Computed values

At the r2SCAN-D4/SMD//B3LYP-D4 level, the aqueous cleavage of the Si-Si bond of Si(OH)3-SiH2BH3⁻ (a cluster model of boron-doped silicon) by F⁻ (3 extra explicit H2O, [etchant] = 1 M, associative pathway) (remark: this method missed its lab check; continuum solvation is poor at so high a charge) shows a Gibbs energy barrier at 25 °C (largest rise from the reactants or any minimum reached first) of 105.6 kJ/mol and a log10 of the Eyring rate per bond in s⁻¹ (25 °C, 1 mol/L of etchant) of -5.7.
According to r2SCAN+rVV10//rev-vdW-DF2, the reaction MoF6* → MoF5* + F* on Mo(110) precovered with 5.3 NH per nm² (1.12 nm² cell) (remark: the same calculation in rev-vdW-DF2 missed its lab check on clean surfaces' barriers; the layer rearranges into a higher form than its reference, and a lower one may exist; DFT didn't follow the whole path; the saddle is mainly another motion than the bond's breaking; the clean surface's value is doubtful) has an energy of the transition state less that on the clean surface, both relative to the gas of -0.52 eV.
At the PBEsol level, polar orthorhombic Hf$_{0.5}$Zr$_{0.5}$O$_2$ (space group 29) with cation-site Al at 6.25% and compensating O vacancies on 1.56% of the O sublattice (epitaxial constraint: polar phase (111), biaxial strain -1%, orientation of lowest energy for this phase, 1 SQS, Hf$_{15}$Zr$_{15}$Al$_2$O$_{63}$) (remark: not checked against measurements) shows a shortest edge of the pseudocubic cell of 5.008 Å, a middle edge of the pseudocubic cell of 5.022 Å and a longest edge of the pseudocubic cell of 5.209 Å.
According to r2SCAN+rVV10, polar orthorhombic ZrO$_2$ (space group 29) with cation-site La at 6.25% and compensating O vacancies on 1.56% of the O sublattice ((111) thin film under +2% epitaxial strain, equal biaxial, one Zr$_{30}$La$_2$O$_{63}$ SQS supercell, single-domain, Cartesian 1 along the longest lattice vector of the polar cell, 3 along +P with fluorite as the zero of polarization) (remark: not checked against measurements) has an elastic constant C44 of 73 GPa, an elastic constant C55 of 55 GPa and an elastic constant C66 of 86 GPa.
According to ωB97X-D3(BJ), gaseous AlH2I (name: dihydridoiodoaluminium) has a Al-H distance (center to ligand) of 1.572 Å, a Al-I distance of 2.451 Å, a H-Al-H angle of 124 degrees and a H-Al-I angle of 118 degrees.
At the r2SCAN level, an O atom (neighbours Ga at 1.83 Å (which has 4 O), In at 2.05 Å (5 O), In at 2.14 Å (6 O); 2.39 Å from the defect) at an O vacancy holding two H (charge 0; as two H on metals; the missing O was bonded to 4 Ga; nearest metals Ga at 1.6 Å, Ga at 2.1 Å, Ga at 2.3 Å, Ga at 2.3 Å and Ga at 3.2 Å) in non-crystalline In-Ga oxide of metal composition In:Ga = 1:2 (remark: such values missed their lab check; a learned potential made the glass) shows a quadrupole coupling C_Q of ¹⁷O of 5.39 MHz and a field-gradient asymmetry η of 0.41.
In the lab, TiAl3 (I4/mmm) shows a = 3.84, c = 8.596 Å (tI8). At the r2SCAN level, D022 TiAl$_3$ (D0_22 structure) shows a lattice constant a of 3.8247 Å and a lattice constant c of 8.5614 Å.
According to ωB97M-V//PBE0-D3(BJ), the gas-phase reaction Cu(nacnac)(PEt3) → Cu(nacnac) + PEt3 (nacnac: N,N'-dimethyl-2,4-pentanediiminato) (remark: this method missed its lab check) has a bond dissociation enthalpy at 298 K of 144.6 kJ/mol, a Gibbs energy of reaction at 298 K and 1 bar of 92 kJ/mol, a Gibbs energy of reaction at 500 K and 1 bar of 54 kJ/mol and a Gibbs energy of reaction at 700 K and 1 bar of 16 kJ/mol.
At the r2SCAN level, a Zn atom (bonded to 3 O at 1.90 to 1.92 Å) in non-crystalline In-Zn oxide of metal composition In:Zn = 1:2 (pristine, quenched model 2) (remark: such values missed their lab check; a learned potential made the glass) shows a quadrupole coupling C_Q of ⁶⁷Zn of 53.0 MHz and a field-gradient asymmetry η of 0.16.
According to HSE06, D022 VAl$_3$ (r2SCAN-relaxed structure) (remark: its Fermi surface is small, so slight doping could change this greatly) has a ballistic conductance per area (across the (001) plane) of 0.0575 ×10¹⁵ S/m², a ballistic conductance per area (across the (100) plane) of 0.0407 ×10¹⁵ S/m², a ballistic conductance per area (across the (110) plane) of 0.0388 ×10¹⁵ S/m², a ballistic conductance per area (across the (101) plane) of 0.0457 ×10¹⁵ S/m² and a ballistic conductance per area (across the (111) plane) of 0.0427 ×10¹⁵ S/m².
At the transition-state theory on r2SCAN+rVV10 level, the reaction NH3(g) → NH2* + H* (dissociative adsorption) at neighbouring atoms of two dimers in one row (bare Si and bare Si) on 2×1-reconstructed clean Si(001) (2.36 nm² supercell) (remark: this method missed its lab check on barriers; the path was followed in a higher electronic state) shows a log10 of the rate of crossing the barrier in s⁻¹ (from the gas at 1 Torr, per free site, 1000 °C) of 4.6, a log10 of the rate constant of crossing the barrier in s⁻¹ (from the adsorbed state, 400 °C) of 5.9, a log10 of the rate constant of crossing the barrier in s⁻¹ (from the adsorbed state, 600 °C) of 7.4, a log10 of the rate constant of crossing the barrier in s⁻¹ (from the adsorbed state, 800 °C) of 8.4 and a log10 of the rate constant of crossing the barrier in s⁻¹ (from the adsorbed state, 1000 °C) of 9.1.
According to transition-state theory on r2SCAN+rVV10, one HF molecule in PSG with a 1:8 P:Si atomic ratio (modeled as Si$_{32}$P$_4$O$_{74}$) (single-cell bottleneck in a ring containing 6 silicon, 2 phosphorus and 8 oxygen atoms, center-to-nearest-atom distance 2.18 Å in the pristine glass, closest approach 1.66 Å between H and O) (remark: not checked against measurements; the glass is a bond-switching model; uncertain by an order of magnitude or more; a real film may be far more permeable) has a log10 of the permeability in mol/(m s Pa) (that cell's, dilute gas, 200 °C) of -16.6, a log10 of the permeability in mol/(m s Pa) (that cell's, dilute gas, 400 °C) of -16.1 and a log10 of the permeability in mol/(m s Pa) (that cell's, dilute gas, 900 °C) of -15.5.